Calculated properties

Q: What does PBE0-D3(BJ)//ωB97X-D3(BJ) give for gaseous BMe2(CH2tBu) (name: dimethyl(neopentyl)borane)?
A: The first vertical ionization energy is 9.68 eV and the IP_ad is 8.86 eV.

Task: estimate the r2SCAN+rVV10//rev-vdW-DF2 result for the reaction CH2C(C)CH2* → CH2C(C)CH* + H* on Mo(111) (remark: the same calculation in rev-vdW-DF2 missed its lab check).
Answer: activation barrier relative to the adsorbed reactant 0.52 eV